Calculated properties

| Compound | Symmetry | System | Method | Work function [eV] |
|---|---|---|---|---|
| Ti5WRu6 | Immm | (001) surface, 12.9 Å film | DFT-LDA | 4.4 |